First-principles data

HSE06 hybrid DFT run on Cs2ReF6 in P-3m1, no. 164, +1.5% equibiaxial strain in (0001) finished: theoretical E_gap = 4.23 eV
DFT (PBEsol) run on Mg2CdZnS4 in P1, no. 1 finished: electron band mass = 0.19 m₀
vdW-DF run on PbZn4S5 in I4/mmm, no. 139 finished: volume per atom = 20.5 Å³ per atom
MACE-MPA-0 (machine-learned potential) run on Cu10AlIn in P-62m finished: volume per atom = 12.9 Å³ per atom
SG4 run on Sc2CoIn8 in P4/mmm, no. 123 finished: softest optical mode frequency at q = 0 (negative if unstable) = 54.50 cm-1
rev-vdW-DF2 run on GaSiTe3 in C2/m, no. 12 finished: volume per atom = 29.4 Å³ per atom
DFT (PBEsol) run on FeMnSe3 in Cmc2_1, no. 36 finished: mass density = 7.230 g/cc, average nearest-neighbor distance ⟨dNN⟩ = 2.344 Å, lattice parameter a = 3.480 Å, b-axis length = 18.64 Å, c lattice constant = 4.925 Å, ⟨d⟩ from the Mn site to its 7 NNs = 2.458 Å
AM05 run on Sn4HgSe2Te3 in R3m, no. 160 (remark: doubtful: it includes the strain energy of another functional's geometry) finished: ΔHf = -0.31 eV atom⁻¹
r2SCAN meta-GGA run on Sr2LaTaO6 in C2/m, no. 12, (001) biaxial strain, ε∥ = -3%, ε⊥ = 0 finished: directionally averaged hole effective mass (harmonic mean) = 2.990 m₀, strain-induced change in total energy = 26.52 meV per atom, average in-plane stress (tensile positive) = -9.529 GPa
M06-SX run on Al2In6P2Sb5As in Cm, no. 8 finished: theoretical direct band gap = 0.711 eV
HISS run on Ca6Ga2O in Fm-3m, no. 225 finished: volume per atom = 26.3 Å³ per atom
GW (G0W0 from PBE) run on ScInO3 in R-3, no. 148 finished: theoretical direct band gap = 4.547 eV
r2SCAN+rVV10 run on Sn3Si in I-42d finished: near-Fermi-level density of states (DOS, window half-width ≈ 0.2 eV) = 0.478 states/eV per atom
DFT (PBEsol) run on CsInS2 in R-3m, no. 166 finished: ΔHf = -0.90 eV atom⁻¹
r2SCAN+rVV10 run on TiCo6Pt5 in Cmmm, no. 65 (remark: doubtful) finished: volume per atom = 13.2 Å³ per atom
DFT (PBEsol) run on Ni8Mg in I4/mmm, no. 139 finished: C13 = 150.6 GPa, C33 = 265.5 GPa, C44 = 129.8 GPa, largest local spin magnetic moment μ_spin = 0.517 μB, Hill-averaged Poisson ratio = 0.290, longitudinal sound speed in the polycrystalline material = 6.087 km s⁻¹